Computed values

According to r2SCAN+rVV10, C16H18Cu4I4N6 (P-1) has an effective hole mass 32° away from the [1−11] direction of 20 m₀ and a hole mass 20° off the (010) normal of 50 m₀.
According to r2SCAN+U, Na5Cr(PO4)2F2 (P-3) has a basal-plane hole effective mass of 25 m₀.
At the r2SCAN+rVV10 level, CaBr2·4H2O (P-1) shows an effective hole mass 10° away from the [011] direction of 0.92 m₀, an effective hole mass 17° away from the [01−1] direction of 6.8 m₀ and an effective hole mass along a direction 17° from the a axis of 25 m₀.
At the r2SCAN+rVV10 level, Na2MoO2F4·H2O (P212121) shows an effective hole mass parallel to b of 13 m₀, a mh* along a of 19 m₀ and an effective hole mass along the crystallographic c axis of 39 m₀.
According to r2SCAN+rVV10, C12H8F2OS (P-1) has an effective hole mass 18° away from the [011] direction of 2.9 m₀ and an effective hole mass along a direction 14° from the a axis of 5.4 m₀.
According to r²SCAN, Mg(HF2)2 (Fddd) has an effective hole mass parallel to b of 4.2 m₀, a mh* along a of 7.1 m₀ and an effective hole mass along the crystallographic c axis of 12 m₀.
According to r2SCAN+rVV10, RbAcSeS (R3m) has a basal-plane hole effective mass of 1.7 m₀ and an effective hole mass along the crystallographic c axis of 8.1 m₀.
At the r2SCAN+rVV10 level, BiSeAt (P3m1) shows a basal-plane hole effective mass of 0.63 m₀ and an effective hole mass along the crystallographic c axis of 1.1 m₀.
According to r²SCAN, Ba2ZnF6 (Cmce) has an effective hole mass along the crystallographic c axis of 3.9 m₀ and an effective hole mass parallel to b of 3.9 m₀.
At the r²SCAN level, Li5AlCl8 (Cmmm) shows a mh* along a of 2.1 m₀, an effective hole mass parallel to b of 4.2 m₀ and an effective hole mass along the crystallographic c axis of 5.6 m₀.
According to r2SCAN+rVV10, RbHg5Br11 (C2/m) has an effective hole mass parallel to b of 2.3 m₀, an effective hole mass along a direction 2° from the a axis of 4.2 m₀ and a hole effective mass at 2° from the c* axis of 18 m₀.
According to r2SCAN+rVV10, CsRbGeOS2 (C2/m) has an effective hole mass parallel to b of 1.6 m₀, a hole effective mass at 19° from the c* axis of 7.2 m₀ and an effective hole mass along a direction 19° from the a axis of 11 m₀.
According to r2SCAN+U, BaFe4Ti2O11 (C2/c) has an effective hole mass parallel to b of 1.5 m₀ and a mh* along a of 3.2 m₀.
According to r2SCAN+U, CuCoAs2O7 (P1) has an effective hole mass 8° away from the [011] direction of 5.9 m₀, an effective hole mass 6° away from the [01−1] direction of 9.2 m₀ and a hole effective mass at 7° from the normal to the bc plane of 39 m₀.
According to r2SCAN+rVV10, OsC3O3I2 (C2/m) has an effective hole mass along a direction 6° from the a axis of 3.2 m₀, an effective hole mass parallel to b of 10 m₀ and a hole effective mass at 6° from the c* axis of 19 m₀.
According to r²SCAN, Sr2Al3O6F (P-1) has a mh* (18° from b) of 19 m₀ and a hole effective mass at 19° from the c* axis of 28 m₀.
At the r2SCAN+rVV10 level, Cs8CmO6 (P-1) shows a hole mass 19° off the (010) normal of 17 m₀ and an effective hole mass 27° away from the [101] direction of 41 m₀.
According to r2SCAN+rVV10, C11H10O4 (P-1) has an effective hole mass along a direction 4° from the a axis of 3.2 m₀ and a mh at 3° to [001] of 20 m₀.
At the r²SCAN level, MgPt3O6 (Cmmm) shows an effective hole mass along the crystallographic c axis of 0.27 m₀, an effective hole mass parallel to b of 30 m₀ and a mh* along a of 43 m₀.
At the r2SCAN+U level, Co2FeGeO6 (R3) shows a basal-plane hole effective mass of 8.7 m₀ and an effective hole mass along the crystallographic c axis of 4.8 m₀.
At the r2SCAN+rVV10 level, BaBi2F12 (P-1) shows a hole effective mass at 12° from the normal to the bc plane of 13 m₀ and a mh* (16° from b) of 26 m₀.
At the r²SCAN level, Ce2(CN2)N2 (P-3m1) shows a basal-plane hole effective mass of 1.1 m₀.
According to r²SCAN, LaAgO2 (P63/mmc) has a basal-plane hole effective mass of 3.5 m₀ and an effective hole mass along the crystallographic c axis of 4.7 m₀.
At the r2SCAN+rVV10 level, RbMg4Sb3 (P4/mmm) shows a basal-plane hole effective mass of 1.0 m₀ and an effective hole mass along the crystallographic c axis of 0.37 m₀.